Computed values

Task: estimate the r2SCAN+rVV10 result for a surface O atom (bonded to 2 H; accepting an H bond from O, donating an H bond to F; 0.2 Å below the adsorbate-free surface's top heavy atom) beside reacted HF (split into F (on Ga) and H2O (with OH from the slab, with no bond to the surface)) on hydroxylated β-Ga<sub>2</sub>O<sub>3</sub>(010) (5.8 terminal OH/nm², 5.8 bridging OH/nm²) (coverage 0.73 per nm²) (remark: other products may be lower).
Answer: shortest bond length O-H 0.96 Å, longest bond length O-H 0.99 Å, hydrogen-bond length from H to its acceptor (accepted from O) 1.86 Å and hydrogen-bond length from H to its acceptor (donated to F) 1.77 Å